Calculated properties

| crystal | space group | system | theory | remark | result |
|---|---|---|---|---|---|
| BaRuV2O8 (barium ruthenium vanadium oxide) | P-3m1 | - | HSE06 | - | largest local spin magnetic moment μ_spin 1.490 μB |
| Ga2SSeTe | Cc | - | PBEsol | - | min. optical phonon freq. at Γ (imag. as negative) 46.19 cm^-1 |
| NpSi2 | C2/c | neutral Si interstitial, 24-atom cell | optPBE-vdW | - | D(E) averaged from about 0.4 eV below to about 0.4 eV above EF 1.613 states/eV per atom; spin polarization near EF 2.58 %; net spin magnetic moment per cell 0.655 μB; largest local spin magnetic moment μ_spin 3.560 μB |
| NaAg2InCl6 (sodium silver indium chloride) | R3 | point defect Cd_In, 14.3% Cd | r²SCAN+D3(BJ) | - | net spin magnetic moment per cell 1 μB; largest local spin magnetic moment μ_spin 0.108 μB |
| SrHN | Pnma | (010) surface, 3.9 Å film | HSE12 | doubtful: it includes the strain energy of another functional's geometry | surface energy per unit area 0.57 J m-2 |
| Ti5ZrBSb2 | Amm2 | - | PET-OMat-S (machine-learned potential) | - | formation energy -0.54 eV per atom |
| Sr2Au3Al4Sb (strontium gold aluminum antimonide) | P-4m2 | point defect In_Au (4-fold site), 1 in 12 | vdW-DF3-opt2 | doubtful: it includes the strain energy of another functional's geometry | substitution energy E_sub 0.65 eV |
| NiAgAl2 intermetallic | P4/mmm | (110) facet, 12.3 Å film | TM | - | calculated bandgap energy 0.00 eV |